DFT results

a-Al2O3 (7.2 OH/nm²), surface Al atom (bonded to 4 O, and to F of the adsorbate; 1.1 Å below the adsorbate-free surface's top heavy atom) beside reacted HF (split into F (on Al) and H (on O)), coverage 0.90 × 10¹⁴ cm⁻² by HSE06 ΔSCF on r²SCAN+rVV10 geometries (remark: its lab check passed, but had no case like this; one small patch, and a learned potential made the glass; the surface is metastable, as it has a lower form; its calibration, in a metal, may not carry over; other products may be lower) -> Al 2p3/2 binding energy (referenced to the vacuum level of the adsorbate-free surface, calibrated to one measured line) 79.98 eV